Simulation summary

Within r²SCAN+D3(BJ), Nb$_3$VS$_8$ (Imm2, #44) (remark: doubtful: the reference from which the result counts may be unsound) is found to have an energy of mixing from NbS2 and VS2 in the P63/mmc structure of -1.674 meV/atom.